DFT results

At the HSE06 level, P substituting for O in cubic indium sesquioxide (charge +2, spin 1/2, about C1 symmetry, nucleus: In with 5 O at 2.11 to 2.23 Å and 1 P at 2.74 Å, 2.74 Å from the atom with the most spin) (remark: this charge is never the stable one; the isotropic part lacks core polarization) shows a smallest-magnitude principal value of the ¹¹⁵In hyperfine tensor of -22.1 MHz, a ¹¹⁵In A-tensor principal component (middle in magnitude) of -25.4 MHz and a largest-magnitude principal component of the indium-115 hyperfine interaction of 40.8 MHz.